DFT results

Ba2Ag2HfSe5 (C2/m) | HSE06 hybrid DFT | computed E_gap: 0.97 eV
(121)-oriented HfAu2 surface (Immm) | r2SCAN meta-GGA | work function Φ: 4.55 eV
CaGe4O9 (C2) | HSE06 hybrid DFT | computed minimum direct band gap: 5.17 eV | computed electronic band gap E_g with SOC included: 5.17 eV
SrO (Pm-3m) | HSE06 hybrid DFT | computed minimum direct band gap: 4.38 eV; vs measured: SrO (phase not stated): smallest direct gap = 5.79 eV (2 K, at X)
Zr3Ni6Al2 (Im-3m), N_i | r2SCAN meta-GGA | binding energy of an extra nitrogen atom to the host lattice: 4.14 eV | volume change on inserting one N atom: -3.0 Å³ | change in the cell's net magnetic moment due to a single nitrogen interstitial: 0.00 μ_B
Sr3GaP3 (Cmce) | r²SCAN+rVV10 | degree of elongation of the equilibrium particle shape: 1.22 | ECS flatness: 1.04 | largest {hkl} Wulff area fraction: 35 % | average surface energy of the equilibrium crystal shape: 0.68 J/m2 | 5 nm particle formation energy: -1.038 eV/atom | sphericity of the Wulff shape: 0.856
ThTaC2 (Pnma) | r2SCAN meta-GGA (remark: −2.44 eV on another face) | CO adsorption energy (r2SCAN): -3.607 eV
TaV3Te8 (P-6m2) | r²SCAN+rVV10 | average volume per atom: 26.4 Å^3/atom